Computed values

Calculations on a Pt-on-Zn substitution in wurtzite zinc(II) oxide [P63mc, no. 186] (charge -1, spin 1/2, about Cs symmetry, nucleus: Zn with 4 O at 1.95 to 2.02 Å, 3.73 Å from the atom with the most spin) with HSE yield an eQV_zz/h (⁶⁷Zn) of 9.88 MHz, an asymmetry of the EFG tensor of 0.44, a site spin magnetisation (Voronoi-cell integration) of 0.007 electrons, a PAW-sphere s spin population of the atom of 0.002 electrons, an atomic p spin population ρp (PAW sphere) of 0.002 electrons and a Nd↑ − Nd↓ in the atom's PAW sphere of 0.002 electrons.